Calculated properties

a free-standing (110) film of 8 cation layers cut from monoclinic (P21/c) Hf0.5Zr0.5O2, Hf and Zr in alternate planes, with 3 HCl taken up on each face per 38 Å² cell
functional: r2SCAN+rVV10
remark: not checked against measurements; sensitive to the arrangement of H
average bond length d_avg in cation layer 1 counted from the side where the vacuum level is higher: 2.213 Å
average bond length d_avg in cation layer 2 counted from the side where the vacuum level is higher: 2.156 Å
average bond length d_avg in cation layer 3 counted from the side where the vacuum level is higher: 2.137 Å
average bond length d_avg in cation layer 4 counted from the side where the vacuum level is higher: 2.136 Å
average bond length d_avg in cation layer 5 counted from the side where the vacuum level is higher: 2.137 Å
average bond length d_avg in cation layer 6 counted from the side where the vacuum level is higher: 2.136 Å

H-covered 3C-SiC(001)(2×1), reaction H* + H* → H2(g) (recombinative desorption) at the two atoms of one dimer (Si-H and Si-H), surface cell area 1.52 nm²
functional: transition-state theory on rev-vdW-DF2//r2SCAN+rVV10
remark: r2SCAN+rVV10 missed its lab check on barriers; a higher saddle may lie on the way; other bonds change too
log10 k (k in s⁻¹) at 1100 °C: 1.8
log10 k (k in s⁻¹) at 1350 °C: 3.7
log10 k (k in s⁻¹) at 1600 °C: 5.1

Cr at the (11-22)[1-100] symmetric tilt grain boundary in hcp Ru, one solute atom per 0.95 nm²
functional: PBEsol
remark: only its sign in r2SCAN was checked against measurements
Rice-Wang change in work of separation per solute atom, solute at its most stable site on either fracture surface (negative if embrittling): 0.08 eV

a-Ga2O3, O atom (bonded to 3 Ga; 3.14 Å from the defect) at an O vacancy holding two H (charge 0; as two H on metals; the missing O was bonded to 3 Ga; nearest metals Ga at 1.7 Å, Ga at 2.1 Å, Ga at 2.9 Å, Ga at 3.2 Å and Ga at 3.5 Å)
functional: r2SCAN
remark: such values missed their lab check; a learned potential made the glass
¹⁷O C_Q: -5.01 MHz
asymmetry η_Q of the quadrupole coupling tensor: 0.81

aqueous cleavage of the Ti-N bond of Ti(OOH)(OH)2-NHTi(OH)3 (a cluster model of titanium nitride in peroxide) by H3PO4, 3 additional explicit water molecules, 1 M etchant, pathway in which the metal first binds the incoming group
functional: PBE0-D3(BJ)/SMD//B3LYP-D4
remark: this method missed its lab check; the metal has fewer neighbors than in many solids, so may react far more easily than its film; the metal may hold too few waters; ωB97M-V's barriers on metals are below measured ones; forms with a further bridge, which can be much lower, were left out
ΔG‡ at 25 °C (maximum rise in G from the reactants or any prior minimum): 34.3 kJ mol⁻¹
log10 of the per-bond transition state theory rate in s⁻¹ at 25 °C in 1 M etchant: 6.8

the reactant complex of the gas-phase ligand exchange Al(CH3CH(CH3)O)(CH3)2 + Ga(CH3)3 → Al(CH3)3 + Ga(CH3CH(CH3)O)(CH3)2, singlet
functional: ωB97X-D3(BJ)
Ga–O distance (bond formed in the reaction): 3.68 Å
Mayer bond order of the Ga–O bond formed in the reaction: 0.00

gaseous AsH2I, name: iodoarsine
functional: binary-encounter-Bethe (BEB) theory on G0W0 levels//ωB97X-D3(BJ)
remark: not checked against measurements
rate coefficient for ionization by electron impact (Maxwell–Boltzmann distribution, k_BT_e = 2 eV): 5.8e-16 m³/s
rate coefficient for ionization by electron impact (Maxwell–Boltzmann distribution, k_BT_e = 3 eV): 4.1e-15 m³/s
rate coefficient for ionization by electron impact (Maxwell–Boltzmann distribution, k_BT_e = 5 eV): 2.3e-14 m³/s
rate coefficient for ionization by electron impact (Maxwell–Boltzmann distribution, k_BT_e = 10 eV): 9.8e-14 m³/s

interstitial H in amorphous In-Sb-O with an In/Sb atomic ratio of 5/1, mean of the values at the individual sites
functional: HSE06 (relaxed in HSE06) + transition-state theory with r2SCAN prefactors
remark: a learned potential made the glass; not checked against measurements; in r2SCAN it would probably ionise first at some sites
log10 k_hop(100 °C) in s⁻¹, minimum-E_a H migration between metal cations, defect charge -1: 5.9
log10 k_hop(250 °C) in s⁻¹, minimum-E_a H migration between metal cations, defect charge -1: 7.9
log10 k_hop(400 °C) in s⁻¹, minimum-E_a H migration between metal cations, defect charge -1: 9.1